First-principles data

With r²SCAN+rVV10, we obtain for LiSbO2 (space group P21/c) a calculated band gap Eg of 3.46 eV.

Calculations on a random alloy of Sr2V0.875Ti0.125O4 (space group I4/mmm) with HSE06 yield a calculated band gap Eg of 2.45 eV.

With r²SCAN+rVV10, we obtain for orthorhombic Ir2S2BrCl (space group Pmm2, No. 25) a calculated band gap Eg of 0.32 eV.

With HSE06, we obtain for a statistically disordered mixed crystal of Ti0.875Zr0.125O2 (space group Pbca, No. 61) a calculated band gap Eg of 3.99 eV.